First-principles data

gaseous FeCp, name: (cyclopentadienyl)iron; binary-encounter-Bethe (BEB) theory on Hartree-Fock orbitals with an ωB97M-V threshold (remark: not checked against measurements; Hartree-Fock's electronic state may differ from DFT's; a ground state's spin is unsure); Maxwellian electron-impact ionization rate coefficient at T_e = 2 eV 1.5e-15 m³/s; Maxwellian electron-impact ionization rate coefficient at T_e = 3 eV 6.9e-15 m³/s; Maxwellian electron-impact ionization rate coefficient at T_e = 5 eV 3e-14 m³/s; Maxwellian electron-impact ionization rate coefficient at T_e = 10 eV 1.2e-13 m³/s
gaseous SiF3(acac), name: (acetylacetonato)trifluorosilane; binary-encounter-Bethe (BEB) theory on Hartree-Fock orbitals with an ωB97M-V threshold (remark: not checked against measurements); Maxwellian electron-impact ionization rate coefficient at T_e = 2 eV 1.4e-16 m³/s; Maxwellian electron-impact ionization rate coefficient at T_e = 3 eV 1.4e-15 m³/s; Maxwellian electron-impact ionization rate coefficient at T_e = 5 eV 1.2e-14 m³/s; Maxwellian electron-impact ionization rate coefficient at T_e = 10 eV 8.1e-14 m³/s
gaseous ZrHF, name: fluorohydridozirconium; binary-encounter-Bethe (BEB) theory on Hartree-Fock orbitals with an ωB97M-V threshold (remark: not checked against measurements; Hartree-Fock's electronic state may differ from DFT's); Maxwellian electron-impact ionization rate coefficient at T_e = 2 eV 8e-16 m³/s; Maxwellian electron-impact ionization rate coefficient at T_e = 3 eV 3.9e-15 m³/s; Maxwellian electron-impact ionization rate coefficient at T_e = 5 eV 1.6e-14 m³/s; Maxwellian electron-impact ionization rate coefficient at T_e = 10 eV 6.1e-14 m³/s
gaseous Zn(OiPr), name: isopropoxozinc; binary-encounter-Bethe (BEB) theory on Hartree-Fock orbitals with an ωB97M-V threshold (remark: not checked against measurements); Maxwellian electron-impact ionization rate coefficient at T_e = 2 eV 3.7e-16 m³/s; Maxwellian electron-impact ionization rate coefficient at T_e = 3 eV 2.6e-15 m³/s; Maxwellian electron-impact ionization rate coefficient at T_e = 5 eV 1.6e-14 m³/s; Maxwellian electron-impact ionization rate coefficient at T_e = 10 eV 8.1e-14 m³/s